monoclinic MgCd3Sb4 [Pc], temperature: 300 by r2SCAN+rVV10 => lattice thermal conductivity along c at 300 K by the Boltzmann equation in r2SCAN 1.36 W/(m K)
orthorhombic Ca2Al3 [Cmcm] by DFT (r2SCAN) => width of the hyperbolic range of photon energy 0.26 eV, chroma C* 5, lightness L* 81, redness a* 1, yellowness b* 5, least plasma energy over polarisations 2.78 eV
hexagonal InTaS2 [P-6m2] by r2SCAN, with independent particles => film's extinction coefficient k at 248 nm 1.47, film's refractive index n at 248 nm 2.76
triclinic LaLu(BO3)2 [P-1] by DFT (r2SCAN) => density 6.25 g/cm³, energy above competing phases 28 meV/atom, cohesive energy 7.08 eV/atom